{"formula": "alpha-quartz GeO2", "case": "interstitial potassium, with the pure elements as reservoirs", "xc": "HSE06", "remark": "a lower state may be missing; not checked against measurements", "defect formation enthalpy with the Fermi energy at midgap [eV]": -1.36, "lowest-formation-energy charge state at midgap [e]": 1, "formation energy at the VBM for charge state +1 [eV]": -4.15}
{"formula": "a single Au adatom on Co(0001) under 1.5% of biaxial tension", "xc": "r²SCAN+rVV10", "remark": "not checked against measurements", "adatom migration barrier for hopping in the most favourable direction [eV]": 0.104}
{"formula": "InGaZnO4 with an amorphous structure", "case": "O atom (bonded to 1 In, 2 Ga and 1 Zn; 3.33 Å from the defect) at an O vacancy with one H 4.2 Å away (charge -1; as H on metal; the missing O was bonded to 2 In, 1 Ga and 1 Zn; the metals nearest to the vacant site are In at 1.6 Å, In at 2.0 Å, Zn at 2.2 Å, Ga at 3.3 Å and Ga at 3.4 Å)", "xc": "r2SCAN", "remark": "such values missed their lab check; a learned potential made the glass; metals trap two of the electrons, and in HSE06 such forms are almost never as stable as charge +1", "¹⁷O quadrupolar coupling constant C_Q [MHz]": 3.14, "EFG asymmetry parameter η": 0.70}
{"formula": "gaseous Ti(C11H19N2)3(C2H2N3) (C11H19N2 has SMILES CC(C)(C)c1cc(C(C)(C)C)[n-]n1, C2H2N3 has SMILES c1nc[n-]n1)", "case": "from the crystal with space group P21/c, 4 formula units per primitive cell", "xc": "rev-vdW-DF2", "dipole moment [D]": 6.06, "mean distance between bonded titanium and nitrogen atoms [angstrom]": 2.035}
{"formula": "amorphous In-Ga-Zn-O (In:Ga:Zn = 3:1:2)", "case": "O atom (bonded to 3 In and 1 Zn; 3.89 Å from the defect) at interstitial H (charge -1; as H on metal; nearest metals Zn at 1.7 Å, In at 1.8 Å, In at 2.8 Å, In at 2.8 Å and Ga at 3.4 Å)", "xc": "r2SCAN", "remark": "not checked against measurements; a learned potential made the glass; usually not the lowest form at this charge; without the cell's charged background, about 0.2 eV higher per unit of positive charge; with the core hole its sign may differ", "O 1s XPS binding energy shift (initial-state approximation) referenced to the mean of all O sites in the defect-free film [eV]": -0.07, "change in the atom's initial-state O 1s binding energy on introducing the defect [eV]": 0.16}
{"formula": "bare germanium (001) surface with a 2×1 reconstruction", "case": "band of the wag of AsH2 bonded to Ge (one mode per cell) at the reacting site after the step AsH3(g) → AsH2* + H* (at the two atoms of one dimer (bare Ge and bare Ge)), 2.6 nm² cell", "xc": "rev-vdW-DF2", "remark": "the product may have lower forms", "harm. freq. [cm-1]": 560}
{"formula": "rutile MgF2", "case": "selenium atom occupying a fluorine lattice site", "xc": "DD-RSH-CAM", "remark": "a further charge may be stable; this method missed its lab check", "q_min (lowest stable charge state) [e]": -1}
{"formula": "surface obtained by adding 4.8 Cl atoms per nm² to bare Mo(110)", "case": "recoil ejection of Mo from the surface, kick along the outward normal to the Mo atom, which has 10 Mo-Mo and 2 Mo-Cl bonds to the surface and lies 1.82 Å below the highest atom, 0.84 nm² cell at 0 K", "xc": "r²SCAN+rVV10 on r²SCAN geometries", "remark": "the same calculation in r2SCAN missed its lab check on differences between elements' cohesive energies", "ΔE for removal of neutral Mo to infinity (all atoms frozen) [eV]": 7.35}
{"formula": "free-standing α-Ga2O3(11-20) thin film (corundum, R-3c, 10 cation layers)", "case": "indexed on a 5.0 × 5.0 × 13.4 Å cell, bare", "xc": "r²SCAN+rVV10", "remark": "the same calculation in HSE06 missed its lab check; the k-mesh can miss a band edge", "bulk-referenced ionization potential (average of the two surfaces) [eV]": 8.32}
{"formula": "clean c-TaN(100) with a distorted structure", "case": "Ga atom (in Cl2Ga; bonded to 2 Cl, and to Ta of the surface) of reacted GaCl3 (split into Cl2Ga (on Ta) and Cl (on Ta)), coverage 0.65 per nm²", "xc": "r²SCAN on r²SCAN+rVV10 geometries", "remark": "the thin slab distorts; the surface is metastable, as it has a lower form; other products may be lower", "Bader atomic charge q(Ga) in the electronic ground state [e]": 0.60, "Bader charge on core-ionised Ga, counting the hole's positive charge [e]": 0.54, "ΔN_Bader of the adsorbate (core-hole state minus ground state, overestimates charge transfer)": 1.01}
{"formula": "interstitial H in amorphous Ga-Sn-O with an Ga/Sn atomic ratio of 1/1", "xc": "HSE06", "remark": "a learned potential made the glass; not checked against measurements", "site-to-site standard deviation of the minimum single-hop proton migration barrier to another O, q = +1 [eV]": 0.26}
{"formula": "amorphous-phase La2Hf2O7", "case": "reaction La-O + NH3 → La-NH2 + H-O of one molecule with one La-O bond, at one 2.55 Å bond picked as typical, with the attacked La bonded to 8 O, and the leaving O to 1 Hf and 3 La at angles of 101°, 111° and 115° to the bond", "xc": "rev-vdW-DF2 on r²SCAN+rVV10 geometries", "remark": "barely checked against measurements; a learned potential made the glass; other bonds change too; probably about 0.2 eV too low, to judge by coupled cluster on molecules; the search is unsure in glasses with a metal; the attacked bond doesn't fully break; a higher saddle may lie on the way", "Ea (from the molecule's lowest state next to the bond) [eV]": 0.15}
{"formula": "cubic diamond (C)", "case": "substitutional molybdenum, charge 0, spin 1, about Td symmetry, nucleus: C with 4 C at 1.54 Å, 3.57 Å from the atom with the most spin, mean of 6 alike", "xc": "HSE06", "smallest-magnitude principal value of the ¹³C hyperfine tensor [MHz]": -0.41, "principal ¹³C hyperfine coupling constant of intermediate magnitude [MHz]": -0.42, "largest-magnitude principal value of the ¹³C hyperfine tensor [MHz]": 0.93, "core contribution to A_iso(¹³C) [MHz]": -0.01}
{"formula": "bare Ag(111) surface", "case": "ordered monolayer of the amine C18H39N (R-NH2 → RNH2*, R = octadecyl), 3.97 molecules per nm², 2 per cell", "xc": "BEEF-vdW on rev-vdW-DF2 geometries", "remark": "not checked against measurements; not every molecule is bonded to the surface", "average reaction energy per adsorbate (uncoated surface and gas as reference, negative = favourable) [eV]": -1.24}
{"formula": "α-Al2O3", "case": "vacancy–fluorine complex (V(O)–F(O)), net spin 0 μB at charge +3 and 1 μB at charge +2, in a metastable form at charge +2", "xc": "r2SCAN", "remark": "the pair isn't bound at some charges; such values missed their lab check", "ΔE_rel at q = +3, initial geometry q = +2 [eV]": 1.70, "Huang–Rhys factor on the q = +3 potential energy surface, starting from the q = +2 structure": 29, "effective mode energy in charge state +3, one-dimensional +3/+2 configuration coordinate [meV]": 51, "ΔE_rel at q = +2, initial geometry q = +3 [eV]": 1.67, "Huang–Rhys factor on the q = +2 potential energy surface, starting from the q = +3 structure": 29, "effective mode energy in charge state +2, one-dimensional +3/+2 configuration coordinate [meV]": 50}
{"formula": "Pt(CH2CHCH2)(CH2CHCH)* → Pt(CH2CHCH2)* + CH2CHCH* on Pt(111)", "xc": "optB88-vdW//rev-vdW-DF2", "remark": "the same calculation in rev-vdW-DF2 missed its lab check", "intrinsic activation energy of the surface step, from the adsorbed reactant [eV]": 0.34}